Computed values

When the initial uptake of (ethylcyclopentadienyl)(pyrrolyl)ruthenium after the inhibitor acetic acid (100 Pa; a full layer wherever it stays) on bare Ru(0001) surface relative to amorphous SiO2 with 4.1 OH nm⁻² (precursor pressure of 10 Pa) is calculated with transition-state theory on rev-vdW-DF2//r2SCAN+rVV10 (no better than guessing on published processes) (remark: this method missed its lab check on sticking probabilities; first steps on ideal surfaces, not a film's selectivity; one patch of a glass that a learned potential made; the slab has a lower form; this approach missed its lab check on selectivity; uptake on Ru(0001) is rough; uptake on SiO2 is rough), the log10[uptake rate on Ru(0001) / uptake rate on SiO2] at 150 °C is -45.6.